{"compound": "strontium hafnium zirconium fluoride (Sr2HfZrF12)", "space_group": "C222, no. 21", "system": "constrained to the Ba2HfZrF12 lattice", "method": "PBE0-1/3", "computed energy band gap [eV]": 10.44}